Formula & Case & Functional & Bader charge of the Zr atom [e] & Total Bader charge of the ligands [e] & Outward displacement of the Zr atom [Å] & Length of the Zr atom's shortest bond to the surface [Å] & Number of the Zr atom's remaining bonds to the surface \\
\hline
β-ZrF₄(100) + 1 ZrF₄ unit & added Zr atom (originally bonded to 6 F) carrying 2 CF3COO (the surface has 2 F fewer), 1.54 nm² supercell & r2SCAN+rVV10 & 2.87 & -1.35 & -0.06 & 2.07 & 4 \\